DFT results

crystal & space group & case & method & remark & result & observed \\
\hline
Si3C5 & P-43m & -2.25% biaxial strain in the (001) plane, other dimensions held & GFN1-xTB (tight binding) & without LO-TO splitting & ω_max(Γ) 881 cm^-1 & - \\
zirconium(IV) telluride & P-3m1 & - & PBE+D3(BJ) & - & bulk resistivity × MFP, basal plane 21.98 10⁻¹⁶ Ω m²; ρλ figure of merit for c-axis transport 62.47 10⁻¹⁶ Ω m² & - \\
tetragonal perovskite lead(II) titanate & - & -2.4% equibiaxial strain in (100) & GGA-PBE & - & low-frequency dielectric constant 39.1 & unstrained PbTiO3 (perovskite, P4mm): static permittivity = 200 (approximate value) \\
ThNiPb & P-62m & - & r²SCAN & - & DOS within ~0.2 eV of EF 0.607 states/eV per atom & - \\
Co6HfSiGe5 & P6mm & - & SCAN & - & DOS within ~0.4 eV of EF 0.488 states/eV per atom & - \\
Nb3AlN4 & Pm-3m & - & MACE-MPA-0 (machine-learned potential) & - & formation energy from the elements -0.79 eV atom⁻¹ & - \\
HfSnO4 & Cmmm & - & PBE0@PBE & - & calculated electronic band gap 4.65 eV & - \\
CaH2O2 & - & ultrathin sheet, in-plane εxx = εyy = -1.5% & GGA-PBEsol & - & ΔE vs. the undeformed cell 2.194 meV atom⁻¹; average in-plane stress (tensile positive) -1.043 N/m & - \\
Pb3SnS2Se2 & Pmmm & -3% [100] uniaxial strain & r²SCAN & - & mean atomic volume 27.3 Å³/atom & - \\
cubic K3Bi & Fm-3m & -1% uniaxial strain along [110] & r²SCAN & without LO-TO splitting & ω_max(Γ) 114 cm^-1 & - \\
WNbCSi & R3m & - & r²SCAN & - & mean atomic volume 13.6 Å³/atom & - \\
TaFe4Ni5Al2 & P4/mmm & - & GGA-PBE & - & maximum spin magnetic moment on a single atom 2.080 Bohr magnetons & - \\